{"compound": "potassium metatitanate (K2TiO3)", "space_group": "#36", "method": "r2SCAN meta-GGA", "magnetic moment per atom [μB per atom]": 0.00}
{"compound": "RhTcSc2", "space_group": "#225", "method": "r2SCAN meta-GGA", "magnetic moment per atom [μB per atom]": 0.00}
{"compound": "InPdMgLi", "space_group": "#216", "method": "r2SCAN meta-GGA", "magnetic moment per atom [μB per atom]": 0.00}
{"compound": "La2KCsO4", "space_group": "#6", "method": "r2SCAN meta-GGA", "magnetic moment per atom [μB per atom]": 0.00}
{"compound": "AlBe2LiS4", "space_group": "#121", "method": "r2SCAN meta-GGA", "magnetic moment per atom [μB per atom]": 0.00}
{"compound": "strontium iodate (Sr(IO3)2)", "space_group": "#147", "method": "r2SCAN+rVV10", "magnetic moment per atom [μB per atom]": 0.00}
{"compound": "Ni3Th3Sb4", "space_group": "#220", "method": "r2SCAN meta-GGA", "magnetic moment per atom [μB per atom]": 0.00}
{"compound": "Cu2OF2", "space_group": "#72", "method": "r2SCAN meta-GGA", "magnetic moment per atom [μB per atom]": 0.00}
{"compound": "CdMg2As2", "space_group": "#156", "method": "r2SCAN meta-GGA", "magnetic moment per atom [μB per atom]": 0.00}
{"compound": "tetragonal sodium tetrahydroborate", "space_group": "#137", "method": "r2SCAN+rVV10", "magnetic moment per atom [μB per atom]": 0.00}
{"compound": "CuPtPS2", "space_group": "Cmc21", "method": "r2SCAN meta-GGA", "magnetic moment per atom [μB per atom]": 0.00}
{"compound": "WN2H", "space_group": "#160", "method": "r2SCAN meta-GGA", "magnetic moment per atom [μB per atom]": 0.00}
{"compound": "tantalum heminitride (Ta2N)", "space_group": "#162", "method": "GGA-PBEsol", "magnetic moment per atom [μB per atom]": 0.00}
{"compound": "TeO2", "space_group": "P212121", "method": "r2SCAN+D4", "magnetic moment per atom [μB per atom]": 0.00}
{"compound": "SrMg3Zn", "space_group": "P4/nmm", "method": "GGA-PBEsol", "magnetic moment per atom [μB per atom]": 0.00}
{"compound": "PSeCl9", "space_group": "Ima2", "method": "r2SCAN+D4", "magnetic moment per atom [μB per atom]": 0.00}
{"compound": "RbCu2Br3", "space_group": "Cmcm", "method": "r2SCAN+rVV10", "magnetic moment per atom [μB per atom]": 0.00}
{"compound": "NiNb4Ge", "space_group": "#124", "method": "r2SCAN meta-GGA", "magnetic moment per atom [μB per atom]": 0.00}
{"compound": "lithium titanosilicate (Li2TiSiO5)", "space_group": "#31", "method": "r2SCAN meta-GGA", "magnetic moment per atom [μB per atom]": 0.00}
{"compound": "scandium monocarbide (ScC)", "space_group": "#71", "method": "r2SCAN meta-GGA", "magnetic moment per atom [μB per atom]": 0.00}
{"compound": "AlCuNa2P2", "space_group": "#72", "method": "vdW-DF3-opt2", "magnetic moment per atom [μB per atom]": 0.00}
{"compound": "CsHfO(AsO4)", "space_group": "Pna21", "method": "r2SCAN meta-GGA", "magnetic moment per atom [μB per atom]": 0.00}
{"compound": "Ti5ON4", "space_group": "#71", "method": "r2SCAN meta-GGA", "magnetic moment per atom [μB per atom]": 0.00}
{"compound": "SrB2S4", "space_group": "Cc", "method": "r2SCAN meta-GGA", "magnetic moment per atom [μB per atom]": 0.00}
{"compound": "Zr2SiAs3", "space_group": "P-4m2", "method": "GGA-PBE", "magnetic moment per atom [μB per atom]": 0.00}
{"compound": "Nb2K2O5", "space_group": "#123", "method": "r2SCAN meta-GGA", "magnetic moment per atom [μB per atom]": 0.00}
{"compound": "AgMg", "space_group": "#141", "method": "r2SCAN meta-GGA", "magnetic moment per atom [μB per atom]": 0.00}
{"compound": "sodium hexafluoroantimonate(V) (NaSbF6)", "space_group": "#149", "method": "r2SCAN meta-GGA", "magnetic moment per atom [μB per atom]": 0.00}
{"compound": "antifluorite diberyllium boride", "method": "GGA-PBE", "magnetic moment per atom [μB per atom]": 0.00}
{"compound": "Zr2SiSb3", "space_group": "#115", "method": "r2SCAN+rVV10", "magnetic moment per atom [μB per atom]": 0.00}
{"compound": "YNaI3", "space_group": "#188", "method": "r2SCAN+rVV10", "magnetic moment per atom [μB per atom]": 0.00}
{"compound": "Pb2Cs3F7", "space_group": "#62", "method": "r2SCAN meta-GGA", "magnetic moment per atom [μB per atom]": 0.00}